First-principles data

| Crystal | Symmetry | Method | Result |
|---|---|---|---|
| PbHfF$_{6}$ | Cmme, orthorhombic | r²SCAN, of the electrons alone, at long wavelengths | RI 1.685; double refraction 0.019 |
| ordered CdSn$_{0.5}$Si$_{0.5}$P$_{2}$ | I-4, tetragonal | DFT-HSE06 | theoretical electronic band gap 2.03 eV |
| Ca$_{3}$Pd$_{4}$In$_{4}$ | I-43m, cubic | DFT-PBEsol | logarithmic average phonon frequency ω$_{log}$ 6.3 meV; twice the first moment of the Eliashberg function α²F(ω) 33 meV² |
| Zr$_{2}$SeS$_{2}$ | C2/m, monoclinic | r²SCAN, from the optical spectrum | plasma frequency of the conduction electrons 3.64 eV |